Q: What does PET-MAD-S 1.6+D3(BJ) (machine-learned potential) give for In3GaSe2S2 (space group Cm)?
A: The cell volume per atom is 24.8 Å³ per atom.

Task: estimate the vdW-DF result for the (11-20) face of rhombohedral F3Ni (space group R-3) (4.8 Å film).
Answer: magnetic moment 0.25 Bohr magnetons per atom

Q: What does PET-MAD-S 1.6 (machine-learned potential) give for Rh7Pt2 (space group P-31m)?
A: The cell volume per atom is 14.1 Å³ per atom.

Task: estimate the TM result for orthorhombic NbNiSi (space group Pnma).
Answer: density of electronic states g(E) within roughly 0.4 eV on either side of the Fermi level 0.617 states/eV per atom

Task: estimate the DFT (r2SCAN) result for the (101) face of tetragonal Hf5RhSb2 (space group I4/mcm) (7.3 Å film).
Answer: work function 3.70 eV

Q: What does DFT (LDA) give for Te on the I site (Te_I) in orthorhombic BrI2Li3 (space group Imm2) (1 in 18)?
A: The net μ_spin per cell is 1 μB and the maximum site-projected spin moment is 0.320 μB.

Q: What does DFT (LDA) give for a neutral O interstitial in WMo3Se6Te2 (space group Imm2) (24-atom cell, from the pure elements) (remark: doubtful: it includes the strain energy of another functional's geometry)?
A: The defect formation enthalpy ΔH_f is 0.33 eV.

Q: What does DFT (r2SCAN) give for PtAgCu2 (space group P4/mmm)?
A: The E_form is -0.06 eV/atom.

Task: estimate the rev-vdW-DF2 result for an isolated sheet of monoclinic AsS4Ti (space group P2/m) (1 layer).
Answer: density of electronic states g(E) within roughly 0.2 eV on either side of the Fermi level 0.443 states/eV per atom

Q: What does DFT (r2SCAN) give for monoclinic C3Hf4LuN3Y (space group P2/m)?
A: The crystal density is 11.44 g/cc, the mean nearest-neighbour (NN) spacing is 2.296 angstrom, the unit-cell edge length a is 5.697 angstrom, the cell length b is 3.299 angstrom, the c-axis lattice parameter is 8.155 angstrom and the interaxial angle β in the conventional cell is 90.23 deg.

Q: What does SevenNet-0 (machine-learned potential) give for Ge substituting for In in La3Ir8In (space group R3m) (1 in 4)?
A: The substitution energy is 0.33 eV.

Task: estimate the r2SCAN+rVV10+SOC result for the (001) surface of Ag2CuIn4 (space group C2/m) (5.4 Å film).
Answer: density of electronic states g(E) within roughly 0.2 eV on either side of the Fermi level 0.518 states/eV per atom

Task: estimate the hybrid DFT (HSE06) result for cubic Ba2LiO6Ru (space group Fm-3m) (remark: doubtful: it includes the strain energy of another functional's geometry).
Answer: E_form -1.78 eV/atom

Task: estimate the hybrid DFT (HSE06) result for Ir substituting for Cd in CdCN2 (space group R-3m) (1 in 8) (remark: doubtful: a missing or small moment may come from starting with too little spin, or none).
Answer: net μ_spin per cell 0.000 μB and maximum site-projected spin moment 0.000 μB

Task: estimate the r2SCAN-L result for monoclinic Ag3Cu2IrNi (space group Cm) (remark: doubtful: it includes the strain energy of another functional's geometry).
Answer: E_form 0.25 eV/atom

Task: estimate the hybrid DFT (HSE06) result for Bi on the Te site (Bi_Te) (next to 1 Cd and 3 Hg) in rhombohedral ordered Cd0.5Hg0.25Zn0.25Te (space group R3m) (1 in 16).
Answer: computed largest energy gap near the Fermi level 0.490 eV and computed E_LUMO − E_HOMO 0.000 eV